DFT results

spinel BeP$_{2}$N$_{4}$ by DFT (r2SCAN) → effective mass of electrons 0.48 m₀
Ga$_{2}$Sn$_{2}$S$_{5}$ (gallium tin sulfide) [#33] by HSE06 with spin-orbit coupling where it matters, over all directions → effective mass of electrons 0.53 m₀
RhSbS [#198] by HSE06 with spin-orbit coupling where it matters, over all directions → effective mass of electrons 2.16 m₀
GaAlN$_{2}$ (gallium aluminum nitride) [#156] by DFT (r2SCAN) → effective mass of electrons 0.25 m₀
Na$_{2}$ReBr$_{6}$ (sodium rhenium bromide) [#148] by HSE06 with spin-orbit coupling where it matters, over all directions (remark: without spin-orbit coupling) → effective mass of electrons 4.44 m₀
PtSi3P2 [P1] by HSE06 with spin-orbit coupling where it matters, over all directions → effective mass of electrons 0.26 m₀
Bi$_{3}$ScMo$_{2}$O$_{12}$ (bismuth scandium molybdenum oxide) [#15] by HSE06 with spin-orbit coupling where it matters, over all directions → effective mass of electrons 5.46 m₀
rh-In$_{2}$O$_{3}$ by r2SCAN+rVV10, without spin-orbit coupling, over all directions → effective mass of electrons 0.20 m₀; vs measured: In2O3 (Ia-3): electron mass = 0.3 m_e (density-of-states)
wurtzite CdS [#186], carriers: electrons by HSE06 with spin-orbit coupling where it matters → effective mass of electrons 0.18 m₀; vs measured: electron mass = 0.2 m_e (at Γ)
Ag$_{3}$VO$_{4}$ (silver vanadium oxide) [#15] by HSE06 with spin-orbit coupling where it matters, over all directions → effective mass of electrons 1.54 m₀
SrGa4Se7 [Pc], carriers: electrons by HSE06 with spin-orbit coupling where it matters, over all directions → effective mass of electrons 0.20 m₀
GaGeO3 [P-31m] by HSE06 with spin-orbit coupling where it matters, over all directions → effective mass of electrons 0.30 m₀
stannite-type Cu$_{2}$ZnSnS$_{4}$ by HSE06 with spin-orbit coupling where it matters, over all directions → effective mass of electrons 0.19 m₀
LuGaO3 [P63cm] by r2SCAN, without spin-orbit coupling, over all directions → effective mass of electrons 0.38 m₀
MgTiF6 [R-3] by r2SCAN+U+rVV10, without spin-orbit coupling, over all directions → effective mass of electrons 42.98 m₀
AgInSnS$_{4}$ (silver indium tin sulfide) [#74] by HSE06 with spin-orbit coupling where it matters, over all directions → effective mass of electrons 0.19 m₀